DFT-LDA predicts that Mg2GaGe (No. 5) has an atomic volume of 19.4 Å3/atom.